First-principles data

crystal & symmetry & case & theory & remark & isotropic hyperfine parameter a for ²⁷Al [MHz] & ²⁷Al anisotropic hyperfine constant b (A∥ = a + 2b) [MHz] \\
\hline
wurtzite aluminium nitride & P6_3mc & defect pair of an Y dopant on an Al site and a Zn dopant on an Al site (YAl–ZnAl), charge 0, spin 1/2, about Cs symmetry, nucleus: Al with 4 N at 1.85 to 1.91 Å, 3.38 Å from the atom with the most spin, mean of 2 alike & PBEsol on HSE06 geometries & the isotropic part lacks core polarization & -4.20 & 0.22 \\
sapphire (aluminum(III) oxide) & - & Mo dopant on an Al site (MoAl), charge +2, spin 1/2, about C1 symmetry, nucleus: Al with 6 O at 1.85 to 1.98 Å, 3.57 Å from the atom with the most spin & DD-PBE0 on HSE06 geometries & the isotropic part lacks core polarization & 7.07 & 0.98 \\
cubic Y2O3 & Ia-3 & Al on Y's site, charge -1, spin 1/2, on the Y site with 6 O at a mean 2.28 Å, about C1 symmetry, nucleus: Al with 4 O at 1.85 to 1.89 Å, part of the defect, 3.64 Å from the atom with the most spin & PBEsol on HSE06 geometries & the isotropic part lacks core polarization & 27.3 & 0.46 \\
hexagonal lanthanum sesquioxide & - & defect pair of an Al dopant on a La site and an interstitial H atom (Al_La–H_i), charge 0, spin 1/2, about C1 symmetry, nucleus: Al with 4 O at 1.79 to 1.80 Å, part of the defect, 4.08 Å from the atom with the most spin & HSE06 & this charge is never the stable one; the cell is far too small for this state; the isotropic part lacks core polarization & 12.3 & 0.27 \\